{"compound": "TiB2", "space_group": "P6/mmm", "system": "Rh migration by the interstitial mechanism", "method": "RPBE on r2SCAN geometries", "remark": "not checked against measurements", "barrier to migration parallel to the (001) plane [eV]": 0.79, "migration barrier in all three dimensions [eV]": 2.20, "relative energy of the true interstitial configuration, referenced to the most stable configuration with the atom on a host site [eV]": 0.47, "migration barrier for purely interstitial diffusion, without occupying a host lattice site [eV]": 0.32}
{"compound": "diffusion of the interstitial B along the (101)[010] symmetric tilt grain boundary in θ-CuAl2", "method": "r2SCAN", "remark": "not checked against measurements; a lower structure of the clean boundary exists", "migration activation energy Ea,m parallel to [010] [eV]": 1.20, "migration activation energy Ea,m parallel to [1̄01] [eV]": 1.20, "lowest-direction migration energy relative to bulk [eV]": 0.92, "migration barrier in the easiest direction minus the bulk's, plus the segregation energy [eV]": 0.53}
{"compound": "ruthenium monosilicide (RuSi)", "space_group": "Pm3̄m", "system": "potassium diffusion by exchange with a vacancy, on Ru's site, paired with a vacancy of Ru", "method": "r2SCAN", "remark": "not checked against measurements; an upper bound; activation energies built on it missed their lab check", "migration barrier in all three dimensions [eV]": 3.21, "highest transition-state energy among the impurity hops, referenced to the ground-state impurity–vacancy complex [eV]": 0.09}
{"compound": "Al₃Ru₂", "space_group": "I4/mmm", "system": "niobium diffusion by exchange with a vacancy, starting from Nb on Ru's site and a vacancy of Ru, whose lowest pair has Nb moved to Al's site", "method": "optB86b-vdW on r2SCAN geometries", "remark": "not checked against measurements; an upper bound; activation energies built on it missed their lab check", "barrier to migration parallel to the (001) plane [eV]": 3.01, "upper bound on the 3D migration barrier [eV]": 8.02, "highest transition-state energy among the impurity hops, referenced to the ground-state impurity–vacancy complex [eV]": 1.95}
{"compound": "NbB2", "space_group": "P6/mmm", "system": "Ir migration by the vacancy mechanism, on Nb's site, paired with a vacancy of Nb", "method": "optB86b-vdW on r2SCAN geometries", "remark": "not checked against measurements; an upper bound; activation energies built on it missed their lab check", "barrier to migration parallel to the (001) plane [eV]": 4.51, "upper bound on the 3D migration barrier [eV]": 7.65, "highest transition-state energy among the impurity hops, referenced to the ground-state impurity–vacancy complex [eV]": 1.50}
{"compound": "AlOs", "space_group": "Pm3̄m", "system": "lithium diffusion by exchange with a vacancy, on Al's site, paired with a vacancy of Al", "method": "RPBE on r2SCAN geometries", "remark": "not checked against measurements; a lower, disordered structure isn't counted; a lower path may be missing; activation energies built on it missed their lab check", "migration barrier in all three dimensions [eV]": 3.13, "highest transition-state energy among the impurity hops, referenced to the ground-state impurity–vacancy complex [eV]": 3.13}
{"compound": "Nb₄N₃", "space_group": "I4/mmm", "system": "lanthanum diffusion by exchange with a vacancy, on Nb's site, paired with a vacancy of Nb", "method": "PBEsol on r2SCAN geometries", "remark": "not checked against measurements; activation energies built on it missed their lab check", "barrier to migration parallel to the (001) plane [eV]": 3.41, "upper bound on the 3D migration barrier [eV]": 4.70, "highest transition-state energy among the impurity hops, referenced to the ground-state impurity–vacancy complex [eV]": 3.20}
{"compound": "diffusion of the pair of substitutional S and a vacancy on Si sites along the Σ3 (112)[1-10] symmetric tilt grain boundary in fluorite CoSi2", "method": "RPBE", "remark": "not checked against measurements", "migration activation energy Ea,m parallel to [11̄0] [eV]": 1.44, "migration activation energy Ea,m parallel to [111̄] [eV]": 2.19, "lowest-direction migration energy relative to bulk [eV]": -0.29, "migration barrier in the easiest direction minus the bulk's, plus the segregation energy [eV]": -1.15}